{"compound": "Cl on the Cu site at the (112)[11̄0] symmetric tilt grain boundary of θ-CuAl₂", "system": "areal solute density 1.21 atoms/nm²", "method": "RPBE", "remark": "not checked against measurements; may include another fault beside the boundary; a lower structure may exist", "ΔE_seg, most stable site, referenced to the like site in bulk CuAl₂ (negative for binding) [eV]": -1.62}